Q: What does r2SCAN+rVV10 give for InAl5Sb6 in Cm?
A: The bulk elastic modulus is 52 GPa.

Q: What does DFT (r2SCAN) give for TaHf₃Sc₈N₁₂ in P6₃/mmc, hexagonal?
A: The bulk elastic modulus is 240 GPa.

Task: estimate the r2SCAN+rVV10 result for AcAs in Fm3̄m, cubic.
Answer: bulk elastic modulus 66 GPa

Task: estimate the r2SCAN+rVV10 result for PdSi3P4 in I-42m.
Answer: bulk elastic modulus 113 GPa

Q: What does DFT (r2SCAN) give for Al₂GaCu₂ in P3̄m1, trigonal?
A: The bulk elastic modulus is 111 GPa.

Task: estimate the DFT (r2SCAN) result for PtMn₃ in P6₃/mmc, hexagonal.
Answer: bulk elastic modulus 120 GPa
In the lab, PtMn3 (Pm-3m) shows a bulk modulus of 111 GPa.

Task: estimate the DFT (r2SCAN) result for SnGaSbO₆ in P4₂nm, tetragonal.
Answer: bulk elastic modulus 213 GPa

Task: estimate the r2SCAN+rVV10 result for In5GaO8 in F-43m.
Answer: bulk elastic modulus 149 GPa

Q: What does r2SCAN+rVV10 give for (SF3)(BF4) in R3m?
A: The bulk elastic modulus is 17 GPa.

Task: estimate the DFT (r2SCAN) result for Sc₂LiO₃ in I4/mmm, tetragonal.
Answer: bulk elastic modulus 172 GPa

Q: What does DFT (r2SCAN) give for K4Mg2ZrTiSi4 in P-42m?
A: The bulk elastic modulus is 29 GPa.

Q: What does DFT (r2SCAN) give for LuGaO3 in P63cm?
A: The bulk elastic modulus is 185 GPa.

Task: estimate the DFT (r2SCAN) result for Ba2SrO3 in Immm.
Answer: bulk elastic modulus 80 GPa

Q: What does DFT (r2SCAN) give for AgSbO₃ in F4̄3m, cubic?
A: The bulk elastic modulus is 150 GPa.

Task: estimate the r2SCAN+U result for V₇InO₁₈ in C2, monoclinic.
Answer: bulk elastic modulus 37 GPa

Q: What does DFT (r2SCAN) give for Y₂CF₂ in P6₃mc, hexagonal?
A: The bulk elastic modulus is 106 GPa.

Task: estimate the DFT (r2SCAN) result for Tl₆MgCs₆Ge₆ in R3̄, rhombohedral.
Answer: bulk elastic modulus 8 GPa

Q: What does r2SCAN+rVV10 give for In₂Ir₄Ta₃Sb₃ in P4̄3m, cubic?
A: The bulk elastic modulus is 185 GPa.

Q: What does DFT (r2SCAN) give for ordered Ge₀.₅Si₀.₅Se₂ in I4̄, tetragonal?
A: The bulk elastic modulus is 22 GPa.

Q: What does DFT (r2SCAN) give for Ti₅O in Immm, orthorhombic?
A: The bulk elastic modulus is 145 GPa.

Q: What does DFT (r2SCAN) give for Sc3Re2Ge3 in P63/mcm?
A: The bulk elastic modulus is 153 GPa.

Q: What does DFT (r2SCAN) give for HfTa23C12 in P3m1?
A: The bulk elastic modulus is 268 GPa.

Task: estimate the DFT (r2SCAN) result for Zn3InPTe3 in R3m.
Answer: bulk elastic modulus 54 GPa

Task: estimate the r2SCAN+rVV10 result for Sr3PbTe4 in R-3m.
Answer: bulk elastic modulus 38 GPa